{"formula": "Li2AgZnF8", "sg": "#65", "xc": "r2SCAN", "optical reflectivity R at 450 nm [%]": 11, "optical reflectivity R at 550 nm [%]": 15, "optical reflectivity R at 633 nm [%]": 16, "optical reflectivity R at 650 nm [%]": 16}
{"formula": "Mg6PdPt2", "sg": "#164", "xc": "r2SCAN", "optical reflectivity R at 450 nm [%]": 58, "optical reflectivity R at 550 nm [%]": 56, "optical reflectivity R at 633 nm [%]": 65, "optical reflectivity R at 650 nm [%]": 68}